Calculated properties

Task: estimate the RPBE on r2SCAN geometries result for the recoil ejection of HfF from the surface of hydroxylated monoclinic HfO2(001), with 7.6 bridging OH per nm², then modified (added HF: 5.7 per nm²) (outward normal recoil direction for the entire HfF unit, held by 5 Hf-O and 1 Hf-F bonds to the surface, Hf 1.93 Å below the uppermost atom, 1.06 nm² slab at 0 K) (remark: not checked against measurements).
Answer: frozen-geometry removal energy E_rem of neutral HfF 18.09 eV

Q: What does RPBE on r2SCAN geometries give for the recoil ejection of F from the surface of Si(111), with one Cl on each top Si atom, then modified (Cl replaced by F: 7.8 per nm²) (kick along the outward normal to the F atom, which has 1 F-Si bond to the surface and is outermost, 1.15 nm² cell at 0 K) (remark: the same calculation in r2SCAN missed its lab check on differences between elements' cohesive energies)?
A: The energy cost of removing a neutral fluorine atom with all atomic positions fixed is 5.50 eV.

Q: What does r2SCAN meta-GGA give for the recoil ejection of AlF from the surface of pristine Al(110) after an uptake of 8.9 F atoms nm⁻² (kick along the outward normal to the group AlF as a whole with ligands that it shared with its neighbours, which has 7 Al-Al and 1 F-Al bonds to the surface and whose Al lies 4.31 Å below the highest atom, 0.90 nm² cell at 0 K) (remark: this method missed its lab check on differences between elements' cohesive energies)?
A: The frozen-geometry removal energy E_rem of neutral AlF is 4.57 eV.